First-principles data

[ωB97M-V//PBE0-D3(BJ)] the gas-phase reaction TeH(OEt) → TeH2 + MeCHO (remark: not checked against measurements): reaction enthalpy at 298 K = 0.0 kJ/mol, Gibbs energy of reaction at 298 K and 1 bar = -45 kJ/mol, Gibbs energy of reaction at 500 K and 1 bar = -76 kJ/mol, Gibbs energy of reaction at 700 K and 1 bar = -107 kJ/mol